Simulation summary

With r2SCAN+SOC, we obtain for holes in Sr10(PO4)6S in P-3 (remark: The holes are so heavy that they may hop rather than move in bands, which the calculation assumes) a Seebeck coefficient at 300 K and a carrier concentration of 1e+18 cm⁻³ of 730 uV/K, a Seebeck coefficient at 300 K and a carrier concentration of 1e+19 cm⁻³ of 531 uV/K, a Seebeck coefficient at 300 K and a carrier concentration of 1e+20 cm⁻³ of 333 uV/K and a Seebeck coefficient at 300 K and a carrier concentration of 1e+21 cm⁻³ of 130 uV/K.